Computed values

| formula | space group | case | method | formation energy E_f [eV] |
|---|---|---|---|---|
| magnesium molybdate | Cmcm | Cu_i^{×}, 36-atom supercell, referenced to the pure elements | GGA-PBEsol | 2.33 |